* Ag₂Ba₂Zn in C2/m: r²SCAN lightness in the CIE L*a*b* color space 84, colour parameter a* 1, yellowness (b*) 5, C* (CIELAB color) 5
* CaEuTe₂ in R3̄m: r2SCAN+rVV10 magnetic moment per atom 1.8 Bohr magnetons per atom
* AcIO₈Tc₂ in P3̄m1: r²SCAN 2p orbital population per O atom (occupied states) 4.6, centre of gravity of the occupied O 2p states with respect to the top of the valence band -3.56 eV, 5p orbital population per I atom (occupied states) 5.3, centre of gravity of the occupied I 5p states with respect to the top of the valence band -0.23 eV
* AlCr₂O₈Tl in C2/m: r²SCAN V_zz(Cr) 0.71 ×10²¹ V/m², asymmetry parameter of the electric field gradient at Cr 0.69, modulus of the chromium nuclear quadrupole coupling e²Qq/h 2.58 MHz, highest pure quadrupole resonance frequency of chromium 1.39 MHz
* SrAlF6 in R-3m: r²SCAN resistivity–mean free path product along the worst axis 156 ×10⁻¹⁶ Ω m², spin polarisation of the current -100 %
* BaCuSbSe3 in P21/m: r2SCAN+rVV10 bulk modulus B 46 GPa
* GeO₅PaTl in C2/c: HSE06 calculated band gap E_g 4.1 eV
* Bi14O20(SeO4) in P1: HSE06 calculated band gap E_g 3.8 eV
* RbPt2S3 in R-3m: r²SCAN atomic volume 24 Å3/atom
* HfTcPtAl in F-43m: r²SCAN Bader partial charge averaged over Hf sites 1.69 e, Bader partial charge averaged over Tc sites -1.18 e, Bader partial charge averaged over Pt sites -2.29 e, Bader partial charge averaged over Al sites 1.78 e
* Ge₃Os₂ in Pbcn: r²SCAN E_hull 0.0 meV per atom, crystal binding energy relative to isolated atoms 5.63 eV/atom, density 12.9 g/cm^3, formation energy per atom including spin-orbit coupling -0.028 eV/atom; vs experimental value: density 12.82 g/cm³ (orthorhombic, Ru2Si3 type)
* AlCu₂Pt in I4̄m2: r²SCAN V_zz(Pt) 0.00 ×10²¹ V/m², V_zz(Al) -0.67 ×10²¹ V/m², asymmetry parameter of the electric field gradient at Al 0.00, modulus of the aluminum nuclear quadrupole coupling e²Qq/h 2.39 MHz, highest pure quadrupole resonance frequency of aluminum 0.716 MHz